Calculated properties

PET-OMat-S (machine-learned potential) run on Ir4Co2Ru3 (No. 71) finished: speed of sound (shear waves, polycrystal) = 3.395 km/s, θD^el = 470.4 K